Calculated properties

| formula | symmetry | functional | effective mass of electrons [m₀] |
|---|---|---|---|
| SrS2 | I4/mcm | r2SCAN | 0.57 |
| AgNaSe | No. 62 | r²SCAN+rVV10 | 0.12 |
| monoclinic Ag2CO3 | - | r2SCAN | 0.72 |
| IrSBr | No. 59 | r²SCAN+rVV10 | 0.22 |